{"formula": "AgMg5O6", "sg": "C2/m", "xc": "hybrid DFT (HSE06)", "magnitude of the largest Ag magnetic moment within atomic spheres [μB]": 0.48, "magnitude of the largest O magnetic moment within atomic spheres [μB]": 0.12}
{"formula": "Cs2PbCo3F12", "sg": "P-1, #2", "xc": "hybrid DFT (HSE06)", "magnitude of the largest Co magnetic moment within atomic spheres [μB]": 3.16, "magnitude of the largest F magnetic moment within atomic spheres [μB]": 0.14}
{"formula": "Ba3CaU2O9", "sg": "P-3m1", "xc": "hybrid DFT (HSE06)", "magnitude of the largest U magnetic moment within atomic spheres [μB]": 0.86}
{"formula": "K2FeBr4", "sg": "P-1", "xc": "hybrid DFT (HSE06)", "magnitude of the largest Fe magnetic moment within atomic spheres [μB]": 3.53}
{"formula": "Cu2NiF6", "sg": "C2/c, #15", "xc": "hybrid DFT (HSE06)", "magnitude of the largest Ni magnetic moment within atomic spheres [μB]": 1.75, "magnitude of the largest Cu magnetic moment within atomic spheres [μB]": 0.80}
{"formula": "LaRhBi2", "sg": "P4/nmm, #129", "xc": "hybrid DFT (HSE06)", "magnitude of the largest Rh magnetic moment within atomic spheres [μB]": 0.62}
{"formula": "Cs2CdF5", "sg": "P4/mmm, #123", "xc": "hybrid DFT (HSE06)", "magnitude of the largest Cd magnetic moment within atomic spheres [μB]": 0.23, "magnitude of the largest F magnetic moment within atomic spheres [μB]": 0.20}
{"formula": "C28H16Cu2F8N2O10", "sg": "P-1", "xc": "hybrid DFT (HSE06)", "magnitude of the largest Cu magnetic moment within atomic spheres [μB]": 0.75}
{"formula": "CaCuW2O8", "sg": "P-1, #2", "xc": "hybrid DFT (HSE06)", "magnitude of the largest Cu magnetic moment within atomic spheres [μB]": 0.75}
{"formula": "SrCu2AlS4", "sg": "I-42m, #121", "xc": "hybrid DFT (HSE06)", "magnitude of the largest Cu magnetic moment within atomic spheres [μB]": 0.22}
{"formula": "C22H16Cl4CuS18", "sg": "P-1, #2", "xc": "hybrid DFT (HSE06)", "magnitude of the largest Cu magnetic moment within atomic spheres [μB]": 0.63}
{"formula": "C8H5NiS3Se2", "sg": "P2_1, #4", "xc": "hybrid DFT (HSE06)", "magnitude of the largest Ni magnetic moment within atomic spheres [μB]": 0.63}
{"formula": "AgCu(SeO4)2", "sg": "P-1, #2", "xc": "hybrid DFT (HSE06)", "magnitude of the largest Cu magnetic moment within atomic spheres [μB]": 0.79, "magnitude of the largest Ag magnetic moment within atomic spheres [μB]": 0.56}
{"formula": "K2CuUCl8", "sg": "P2/m, #10", "xc": "hybrid DFT (HSE06)", "magnitude of the largest U magnetic moment within atomic spheres [μB]": 1.09}
{"formula": "AuP2O6", "sg": "C2/c, #15", "xc": "hybrid DFT (HSE06)", "magnitude of the largest Au magnetic moment within atomic spheres [μB]": 0.59}
{"formula": "Ca2MnO3Cl", "sg": "P4/nmm", "xc": "hybrid DFT (HSE06)", "magnitude of the largest Mn magnetic moment within atomic spheres [μB]": 3.15, "magnitude of the largest O magnetic moment within atomic spheres [μB]": 0.13}
{"formula": "Ba3Fe2NpO9", "sg": "P-3m1", "xc": "hybrid DFT (HSE06)", "magnitude of the largest Fe magnetic moment within atomic spheres [μB]": 3.93, "magnitude of the largest Np magnetic moment within atomic spheres [μB]": 1.17}
{"formula": "MnAlF5", "sg": "Immm, #71", "xc": "hybrid DFT (HSE06)", "magnitude of the largest Mn magnetic moment within atomic spheres [μB]": 4.19, "experiment": "MnAlF5 (phase not stated): ordered moment 4.05 μB (for Mn, 1.2 K)"}
{"formula": "RbLi2MnCl6", "sg": "P1, #1", "xc": "hybrid DFT (HSE06)", "magnitude of the largest Mn magnetic moment within atomic spheres [μB]": 3.75}
{"formula": "RbTi2Cl6", "sg": "C2/m, #12", "xc": "hybrid DFT (HSE06)", "magnitude of the largest Ti magnetic moment within atomic spheres [μB]": 1.18}
{"formula": "Y2CoTiO6", "sg": "P2_1/c, #14", "xc": "hybrid DFT (HSE06)", "magnitude of the largest Co magnetic moment within atomic spheres [μB]": 2.62}
{"formula": "(H3O)Fe(AsF6)2F", "sg": "Pnma, #62", "xc": "hybrid DFT (HSE06)", "magnitude of the largest Fe magnetic moment within atomic spheres [μB]": 3.37}
{"formula": "NaFeF4", "sg": "P2_1/c, #14", "xc": "hybrid DFT (HSE06)", "magnitude of the largest Fe magnetic moment within atomic spheres [μB]": 4.06, "magnitude of the largest F magnetic moment within atomic spheres [μB]": 0.13}
{"formula": "KMn(PO4)2", "sg": "P-1, #2", "xc": "hybrid DFT (HSE06)", "magnitude of the largest Mn magnetic moment within atomic spheres [μB]": 2.61, "magnitude of the largest O magnetic moment within atomic spheres [μB]": 0.32}
{"formula": "Cs2MnCl2F2", "sg": "I4/mmm, #139", "xc": "hybrid DFT (HSE06)", "magnitude of the largest Mn magnetic moment within atomic spheres [μB]": 4.42}
{"formula": "Ag3MnBr2F6", "sg": "C2/m, #12", "xc": "hybrid DFT (HSE06)", "magnitude of the largest Mn magnetic moment within atomic spheres [μB]": 2.54, "magnitude of the largest Ag magnetic moment within atomic spheres [μB]": 0.35, "magnitude of the largest Br magnetic moment within atomic spheres [μB]": 0.15}
{"formula": "Sr3Al2HfO9", "sg": "P-3m1, #164", "xc": "hybrid DFT (HSE06)", "magnitude of the largest O magnetic moment within atomic spheres [μB]": 0.38}
{"formula": "Cs2RbUF8", "sg": "I-4m2, #119", "xc": "hybrid DFT (HSE06)", "magnitude of the largest U magnetic moment within atomic spheres [μB]": 0.88}
{"formula": "CsNaCoBr4", "sg": "P2_1/m, #11", "xc": "hybrid DFT (HSE06)", "magnitude of the largest Co magnetic moment within atomic spheres [μB]": 2.59}
{"formula": "K2Fe4Cm2O11", "sg": "Cmmm, #65", "xc": "hybrid DFT (HSE06)", "largest site-projected moment magnitude in the curium atomic spheres [μB]": 6.55, "magnitude of the largest Fe magnetic moment within atomic spheres [μB]": 3.71, "magnitude of the largest O magnetic moment within atomic spheres [μB]": 0.12}
{"formula": "Sm2MnTiO6", "sg": "P2_1/c, #14", "xc": "hybrid DFT (HSE06)", "remark": "4f moments left out", "magnitude of the largest Mn magnetic moment within atomic spheres [μB]": 4.19}
{"formula": "CoV2O6·2H2O", "sg": "Pnma, #62", "xc": "hybrid DFT (HSE06)", "magnitude of the largest Co magnetic moment within atomic spheres [μB]": 2.63}